DFT results

With PBEsol + Landauer transport, we obtain for the fcc Au Σ13(320)/[001] STGB (remark: the same calculation in r2SCAN missed its lab check) a RA of 0.156 fΩ m², an average probability of electron reflection of 12.3 % and a Landauer conductance per unit area of 0.7859 ×10¹⁵ S/m². Calculations on a Ga atom (bonded to 4 O; 3.44 Å from the defect) at an O vacancy holding one H (charge +1; as H on metal; the missing O was bonded to 1 In and 2 Ga; nearest metals Ga at 1.8 Å, In at 2.2 Å, Ga at 2.3 Å, Ga at 3.4 Å and Ga at 3.7 Å) in amorphous InGaO_x (In/Ga = 1/5) with r2SCAN (remark: such values missed their lab check; a learned potential made the glass) yield a ⁷¹Ga quadrupole coupling constant (C_Q) of 15.8 MHz and an asymmetry parameter of the nuclear quadrupole interaction of 0.42. With r2SCAN, we obtain for an O atom (bonded to 4 Zn; 3.75 Å from the defect) at an O vacancy holding two H (charge +2; as one H on metal and a hydroxyl; the missing O was bonded to 1 In and 3 Zn; nearest metals Zn at 1.9 Å, Zn at 1.9 Å, In at 2.4 Å, Zn at 2.5 Å and Zn at 3.0 Å) in amorphous InZnO_x (In/Zn = 1/3) (remark: such values missed their lab check; a learned potential made the glass) a nuclear quadrupole coupling constant C_Q of ¹⁷O of 0.96 MHz and an asymmetry parameter of the nuclear quadrupole interaction of 0.04. With HSE06 (relaxed in HSE06), we obtain for a water interstitial (H2O or 2 OH) in a-InGaZnO4 (quench rate 3 K ps⁻¹) (Fermi level at the conduction band minimum, against water vapour) (remark: a learned potential made the glass; not checked against measurements, and a related check on crystals missed; without dispersion) a standard deviation over sites beside voids of the formation energy (charge 0, as two hydroxyls) of 0.29 eV and a standard deviation over sites beside voids of the formation energy (charge 0, as a whole molecule) of 0.19 eV. With PBEsol, we obtain for YAgSn (P63mc, hexagonal) (r2SCAN lattice parameters and atomic positions) a specific Sharvin conductance, (0001) plane of 0.0769 ×10¹⁵ S/m², a specific Sharvin conductance, (10-10) plane of 0.121 ×10¹⁵ S/m², a specific Sharvin conductance, (11-20) plane of 0.125 ×10¹⁵ S/m² and a specific Sharvin conductance, (10-11) plane of 0.114 ×10¹⁵ S/m². Calculations on a single W adatom on the Mo_0.75Si_0.25 top layer of Mo(110) with r²SCAN+rVV10 (remark: this method missed its lab check on metal adatoms; the added element's arrangement is assumed) yield an atomic adsorption energy with respect to the isolated atom (negative means binding) of -6.072 eV. Calculations on tricarbonyl(1,3-cyclohexadiene)ruthenium adsorbed on a full inhibitor layer of (dimethylamino)trimethylsilane (bound by SiMe3(NMe2) + H* → SiC3H9* + C2H7N; 0.7 per nm²) on methylated amorphous SiO2 (a model of SiOCH), with 2.8 Si-CH3 and 1.4 OH per nm² (1.45 nm² cell, gas at 10 Pa) with transition-state theory on optB88-vdW//r²SCAN+rVV10 (remark: not checked against measurements; one patch of a glass that a learned potential made; the slab may have a lower form; with estimated vibrations) yield a log10(equilibrium coverage) of the molecularly adsorbed species at 250 °C, as a fraction of sites and with reactions neglected of -6.9. With PBEsol on rescaled r²SCAN geometries, we obtain for a freestanding 0.46-nm-diameter nanowire oriented along the [110] direction of CoSi2 (Fm-3m, cubic) (longitudinal transport at 300 K, one 5-atom Co2Si3 unit per period) (remark: not checked against measurements; functionals differ widely on its moments; very sensitive to the Fermi level) a ballistic Landauer conductance of 2.97 G₀, a ballistic conductance per unit area of 1.38 ×10¹⁵ S/m², a ballistic conductance per area normalized to the bulk value of 1.72, a σ/σ_bulk in the constant relaxation time approximation with τ = τ_bulk of 1.22 and a majority-spin fraction of the ballistic conductance of 41 %. Calculations on As on O's site in monoclinic HfO2 (P21/c) (on the O site with 3 Hf neighbours at a mean 2.08 Å, net spin 1 μB at charge 0 and 0 μB at charge -1) with DD-r²SCAN (remark: one charge is never the lowest (negative U); such values missed their lab check) yield a reorganisation energy λ for q = 0, starting at the q = -1 equilibrium geometry of 0.94 eV, a SHR in charge state 0, from the geometry of charge state -1 of 25, an effective phonon energy ħΩ in charge state 0, along the 0/-1 configuration coordinate of 31 meV, a reorganisation energy λ for q = -1, starting at the q = 0 equilibrium geometry of 0.97 eV, a SHR in charge state -1, from the geometry of charge state 0 of 25 and an effective phonon energy ħΩ in charge state -1, along the 0/-1 configuration coordinate of 32 meV. With ωB97M-V//ωB97X-D3(BJ), we obtain for gaseous MnH(CO)2 (name: dicarbonylhydridomanganese) (remark: a ground state's spin is unsure) a multiplicity of the most stable spin state of 5. Calculations on the unimolecular decomposition of IrF6(g) to IrF5(g) and F(g) with B2GP-PLYP-D3(BJ)//ωB97X-D3(BJ) (remark: not checked against measurements; includes a large, rough spin-orbit shift) yield a D_0 of 3.07 eV. Calculations on gaseous ReO(OH)⁺ (quartet, cation of: hydroxooxorhenium) with ωB97M-V//ωB97X-D3(BJ) (remark: the doublet is spin-contaminated, so the true gap may differ much) yield a ΔE_elec (doublet − quartet) of 0.46 eV.